The reaction Hf(CH3COO)4* + 4 H* (on O) → Hf vacancy holding 4 H + Hf(CH3COO)4(g) at a top Hf atom (originally bonded to 6 O) on clean (-111) facet of m-HfO2 (1.31 nm² supercell) was studied in HSE06-D3(BJ)//r2SCAN+rVV10 (remark: not checked against measurements; a state may be metastable; crowded by its periodic images; the last uptake includes an O atom's return to its site), where its E_des of the etch product equals 5.68 eV. Within r2SCAN+rVV10, charge-compensated Al/Ce co-doped polar orthorhombic Hf0.5Zr0.5O2 (Pca2_1) with Al on 6.25% and Ce on 3.12% of cation sites and vacancies on 1.56% of O sites (stress-free, one Zr15Hf14Al2CeO63 SQS, homogeneous ferroelectric reversal along the tetragonal-mediated path) (remark: this method missed its lab check; the tetragonal structure is distorted; real films switch at far lower fields) is found to have a theoretical intrinsic coercivity from the steepest slope of the polarization-reversal path, forward of 11.1 MV/cm and a backward intrinsic coercive field (maximum-slope estimate from the switching path) of 9.8 MV/cm. Within rev-vdW-DF2, SiHCH3 adsorbed on the Co/Si termination of CoSi2(110) is found to have a closest Si(ads)–Co(surf) contact of 2.25 Å, a shortest bond between an Si atom of the adsorbate and an Si atom of the surface of 2.44 Å, a closest H(ads)–Co(surf) contact of 1.60 Å, a length of the C–H bond in the adsorbed state of 1.10 Å, a length of the C–Si bond in the adsorbed state of 1.88 Å and a length of the Si–H bond in the adsorbed state of 1.76 Å. An O atom (bonded to 2 In and 1 Ga; 1.71 Å from the defect) at interstitial H (charge +1; as a hydroxyl; nearest metals In at 2.3 Å, Ga at 2.6 Å, In at 2.6 Å, In at 2.7 Å and Ga at 2.9 Å) in amorphous In-Ga-Zn-O (In:Ga:Zn = 2:2:1) was studied in r²SCAN (remark: not checked against measurements; a learned potential made the glass; without the cell's charged background, about 0.2 eV higher per unit of positive charge; with the core hole its sign may differ), where its O 1s BE shift (initial state only) vs. mean O BE of the defect-free film equals -0.04 eV and its initial-state O 1s core-level binding energy shift relative to the same atom in the defect-free structure equals 0.03 eV.